Computed values

formula	symmetry	method	result
SrCaS2	R-3m	GGA-PBEsol	lowest optical phonon at the zone centre (negative if imaginary) 130.8 cm⁻¹; mean electronic relative permittivity 5.039; lattice thermal conductivity across the c axis at 300 K 9.385 W/(m K); long-wavelength refractive index (mean over directions) 2.245; birefringence (extraordinary less ordinary index) 0.004
AlB3Sb2As2	#8	LDA	volume 18 Å³ per atom